{"formula": "4H-SiC", "case": "point defect Mo_Si, polytype 4H, cubic (k) Si lattice site, charge state q = +2", "xc": "r2SCAN + T-matrix", "remark": "not checked against measurements; the defect's scattering is probably a little low; a weak resonance can come from the cell's size", "resonant phonon-scattering frequency [THz]": 4.8}
{"formula": "diamond (C)", "case": "point defect Pd_C, q = -1, spin state 2S = 3", "xc": "r2SCAN + T-matrix", "remark": "not checked against measurements; leaves out scattering by the defect's spin or reorientation", "resonant phonon-scattering frequency [THz]": 5.6}
{"formula": "diamond cubic Si", "sg": "Fd-3m", "case": "H on Si's site, charge +1, H relaxed off the site, like an interstitial beside a vacancy", "xc": "r2SCAN + T-matrix", "remark": "not checked against measurements; rough, as an atom is too loosely held to be harmonic", "resonant phonon-scattering frequency [THz]": 2.0}
{"formula": "alpha-Al2O3", "sg": "R-3c", "case": "Ga on Al's site, neutral", "xc": "PBEsol (partly with r2SCAN force constants) + T-matrix", "remark": "not checked against measurements", "resonant phonon-scattering frequency [THz]": 5.5}
{"formula": "wurtzite AlN", "sg": "P63mc", "case": "Bi on Al's site, charge +2", "xc": "PBEsol (partly with r2SCAN force constants) + T-matrix", "remark": "not checked against measurements; the defect's scattering is probably a little low; a weak resonance can come from the cell's size; from a small supercell, whose images affect the defect strongly", "resonant phonon-scattering frequency [THz]": 2.9}
{"formula": "cubic GaAs", "case": "point defect Fe_i, neutral charge state, spin magnetic moment 2 μ_B", "xc": "HSE06 (partly with r2SCAN force constants) + T-matrix", "remark": "not checked against measurements; leaves out scattering by the defect's spin or reorientation", "resonant phonon-scattering frequency [THz]": 3.6}